First-principles data

HSE run on ordered PtSe1.2Te0.8 [P-1], arsenic on the selenium site (site 2 of 3), 1 in 12 (remark: doubtful: it includes the strain energy of another functional's geometry) finished: energy of substitution = 0.07 eV